First-principles data

With HSE06 hybrid DFT, we obtain for CdHg₃Se₃Te (space group R3m) a theoretical electronic band gap of 0.25 eV.

Calculations on W₂Mo₂S₇Se (space group P3m1) (+0.75% equibiaxial strain in (0001)) with HSE06+D3(BJ) yield a theoretical electronic band gap of 0.99 eV.